transition-state theory on optB88-vdW//r2SCAN+rVV10 predicts that the reaction N-H* + Ru(acac)3 → N-Ru(acac)2* + Hacac (Ru(acac)3 = tris(acetylacetonato)ruthenium) on amorphous Si3N4 film surface with NH2 and NH site densities of 4.3 and 4.3 nm⁻², respectively (2.33 nm² cell, gas at 10 Pa) (remark: not checked against measurements; its edge-sharing tetrahedra may be unusually reactive; one patch of a glass that a learned potential made; the slab has a lower form) has an Arrhenius activation energy of the gaseous product's desorption step, 250 °C of 0.84 eV and a 250 °C desorption rate constant of the gaseous product, as log10(k/s⁻¹) of 11.1. DFT (r2SCAN) predicts that an O atom (bonded to 2 In, 1 Ga and 1 Zn; 3.57 Å from the defect) at an O vacancy holding two H (charge +2; as one H on metal and a hydroxyl; the missing O was bonded to 1 In, 1 Ga and 2 Zn; nearest metals Ga at 1.8 Å, Zn at 2.1 Å, In at 2.3 Å, Zn at 2.5 Å and Zn at 3.3 Å) in a-InGaZnO4 cooled at a rate of 270 × 10¹² K/s (remark: not checked against measurements; a learned potential made the glass; without the cell's charged background, about 0.2 eV higher per unit of positive charge; with the core hole its sign may differ) has an initial-state O 1s core-level binding energy shift relative to the O average in the defect-free film of -0.15 eV and an initial-state O 1s core-level shift (CLS) from the same atom's binding energy in the pristine structure of -0.19 eV. RPBE//rev-vdW-DF2 predicts that the surface reaction SiI* + H* → HI* + Si* on the Mo(321) surface (remark: not checked against measurements) has an energy of reaction with all species adsorbed separately of 0.54 eV. HSE06-D3(BJ)//r2SCAN+rVV10 predicts that the reaction Hf(NMe2)4 → HfC8H24N4(H)* (in which the surface's O-H bond parts, with what it took from the surface in brackets; Hf(NMe2)4 = tetrakis(dimethylamido)hafnium) at a full inhibitor layer of hexafluoroacetylacetone (enol) (bound by Hhfac + OH* → C5HO2F6* + H2O; 2.5 per nm²) on non-crystalline HfO2 with 6.7 surface OH groups per square nanometer (1.19 nm² cell) (remark: not checked against measurements; one patch of a glass that a learned potential made; other bonds change too) has a ΔEr for forming the adsorbed products from the non-interacting reactants of -0.01 eV. scalar-relativistic r2SCAN gives an isolated system of one neutral sodium atom and one neutral iron atom (lowest electronic state found) an energy of the second-lowest electron configuration found relative to the lowest at r = 0.15 Å of 0.66 eV, an energy of the second-lowest electron configuration found relative to the lowest at r = 0.6 Å of 0.37 eV, an energy of the second-lowest electron configuration found relative to the lowest at r = 0.7 Å of 0.44 eV, an energy of the second-lowest electron configuration found relative to the lowest at r = 1 Å of 0.29 eV, an energy of the second-lowest electron configuration found relative to the lowest at r = 1.1 Å of 0.29 eV and an energy of the second-lowest electron configuration found relative to the lowest at r = 1.2 Å of 0.54 eV. PBE0-D3(BJ)//ωB97X-D3(BJ) predicts that the gas-phase abstraction HfCl4 + SiH3 → HfCl3 + SiH3Cl (remark: the same calculation in ωB97M-V missed its lab check on activation energies; the saddle lies below the separated products; strong spin-orbit coupling is left out) has a ΔH‡(298 K) relative to separated reactants on the doublet surface of 30.4 kJ mol⁻¹. transition-state theory on r2SCAN+rVV10 (no better than guessing on published processes) predicts that the initial uptake of RuO4 after the inhibitor C6H6 (100 Pa; a full layer wherever it stays) on bare Ru(0001) vs. methylated amorphous SiO2 standing in for SiOCH, σ(Si-CH3) = 2.8 nm⁻², σ(OH) = 1.4 nm⁻² (precursor at 10 Pa) (remark: this method missed its lab check on sticking probabilities; first steps on ideal surfaces, not a film's selectivity; one patch of a glass that a learned potential made; the slab may have a lower form; this approach missed its lab check on selectivity; uptake on Ru(0001) may be too high; uptake on SiOCH may be too low) has a log10[uptake rate on Ru(0001) / uptake rate on SiOCH] at 150 °C of 13.2 and a log10[uptake rate on Ru(0001) / uptake rate on SiOCH] at 250 °C of 11.5. hybrid DFT (HSE06) predicts that a substitutional Ti atom (Ti_{C}) in carbon in Fd-3m (in its lowest form at each charge) (remark: a doubtful electronic state) has a defect level E(+1/0) − Ev, hydrostatic strain with ΔV/V₀ = -1.5% of 0.038 eV, a defect level E(+1/0) − Ev, hydrostatic strain with ΔV/V₀ = +1.5% of 0.039 eV and a thermodynamic transition level (+1/0) relative to the valence band maximum, uniaxial stress along [110] giving +1% strain, energetically preferred orientation of 0.010 eV.